Q: What does PBEsol give for InSc5N6 in C2/m, monoclinic?
A: The theoretical smallest direct gap is 0.413 eV.